First-principles data

| Crystal | System | Method | Remark | Result |
|---|---|---|---|---|
| α-cristobalite SiO2(101) with 4.9 single silanols per nm² | reaction O-H* + SiH2(NHtBu)2 → O-SiH2(NHtBu)* + tBuNH2 (first ligand exchange), 1.63 nm² cell | ωB97M-V//r²SCAN+rVV10 with a CCSD(T) cluster correction | not checked against measurements | E$_{ads}$ of the unreacted molecule (negative = bound) -1.13 eV; overall reaction energy, from separated reactants to separated products -1.21 eV; E(adsorbed products) − E(separated reactants), before desorption -1.73 eV; desorption energy of the volatile product 0.52 eV |
| H-passivated Si(001)-(2×1) | reaction SiCl2(g) + H* → SiHCl2* (insertion in a surface bond) at a surface Ge atom next to Ge, surface cell area 2.36 nm² | RPBE//r²SCAN+rVV10 | not checked against measurements | E$_{ads}$ of the unreacted molecule (negative = bound) 0.21 eV; product energy referenced to the separated reactants -1.22 eV |
| uncovered GaN (10$\bar{1}$0) crystal face | etch step *Ga + *NH2 + HF(g) → *Ga-F + NH3(g) (HF turning NH2 into NH3; once the site has reacted with 2 HF), 0.99 nm² supercell | r²SCAN+rVV10 | not checked against measurements | adsorption energy ΔE$_{ads}$ of the unreacted species (more negative = more strongly bound) -1.02 eV; energy of the separated products relative to the separated reactants 1.86 eV; net energy change from separated reactants to separated products at the best site located -0.01 eV; reaction energy ΔE$_{r}$ (free reactants to adsorbed products, desorption excluded) -0.14 eV |
| otherwise H-covered Si(001)-2×1 | reaction Ge2H6(g) → GeH3* + GeH3* (dissociative adsorption; GeH3 goes to the Si atom and GeH3 to the C atom) at the two atoms of one dimer (bare Si and bare C), 2.36 nm² cell | ωB97M-V//r²SCAN+rVV10 | not checked against measurements | E$_{ads}$ of the unreacted molecule (negative = bound) -0.43 eV; reaction energy for the lowest-energy site found, from separated reactants to product -2.50 eV |
| Si(110):H (1 H per top Si) | etch step (*Si)(*SiH)SiCl2 + HCl(g) → (*SiH)SiCl3 + *SiH (HCl breaking the Si-Si back bond; once the site has reacted with 1 HCl), 1.25 nm² supercell | RPBE//r²SCAN+rVV10 | not checked against measurements | adsorption energy ΔE$_{ads}$ of the unreacted species (more negative = more strongly bound) 0.03 eV; relative energy of the product (separated reactants = 0) -1.89 eV |
| H-passivated Ge(111) | reaction SiH2Cl2(g) + H* → SiHCl2* + H2(g) (exchange with a surface group; the two bonds swap partners) at a surface Ge atom, surface cell area 1.25 nm² | ωB97M-V//r²SCAN+rVV10 | not checked against measurements | E$_{ads}$ of the unreacted molecule (negative = bound) -0.28 eV; overall reaction energy, from separated reactants to separated products -0.38 eV; E(adsorbed products) − E(separated reactants), before desorption -0.42 eV; desorption energy of the volatile product 0.04 eV |
| H:GaP(001)-2×2 | reaction SiH4(g) + H* → SiH3* + H2(g) (exchange with a surface group; the molecule's H atom bonds to the surface group's H atom, and the rest of the molecule stays on the surface) at a surface P atom, 1.18 nm² periodic cell with one H atom on every dimer | RPBE//r²SCAN+rVV10 | not checked against measurements | E$_{ads}$ of the unreacted molecule (negative = bound) 0.17 eV; overall reaction energy, from separated reactants to separated products 0.57 eV; E(adsorbed products) − E(separated reactants), before desorption 0.56 eV; desorption energy of the volatile product 0.01 eV |
| a-AlOF | ligand transfer F* + Al(CH3)3 → CH3* + AlF(CH3)2, which hands CH3 to a top Al atom (originally bonded to 4 F and 2 O), surface unit cell of 1.39 nm² | RPBE//r²SCAN+rVV10 | not checked against measurements; one site of one small amorphous model; the starting site has a lower form | adsorption energy E$_{ads}$ prior to reaction, with negative values for exothermic adsorption -0.34 eV; net reaction energy including product desorption, relative to the separated reactants 0.45 eV |
| amorphous HfO$_{2}$ with 6.7 OH groups per square nanometer | reaction O-H* + ZrCl4 → O-ZrCl3* + HCl (first ligand exchange), surface cell area 1.19 nm² | r²SCAN+rVV10 | not checked against measurements; one patch of a glass that a learned potential made | E$_{ads}$ of the unreacted molecule (negative = bound) -2.75 eV; overall reaction energy, from separated reactants to separated products -1.43 eV; reaction energy for the lowest-energy site found, between separated reactants and separated products -1.50 eV; E(adsorbed products) − E(separated reactants), before desorption -1.44 eV; desorption energy of the volatile product 0.02 eV |
| hydroxylated wurtzite ZnO(0001), with 5.6 bridging OH per nm² | reaction O-InMe2* + H2O → O-InMe(OH)* + CH4 (co-reactant's ligand exchange; following O-H* + InMe3 → O-InMe2* + CH4; the grafted In is bonded to one O and one OH of the surface), 1.08 nm² cell | r²SCAN+rVV10 | not checked against measurements; the polar slab has an unscreened field | E$_{ads}$ of the unreacted molecule (negative = bound) -1.20 eV; overall reaction energy, from separated reactants to separated products -1.29 eV; reaction energy for the lowest-energy site found, between separated reactants and separated products -1.37 eV; E(adsorbed products) − E(separated reactants), before desorption -1.59 eV; desorption energy of the volatile product 0.30 eV |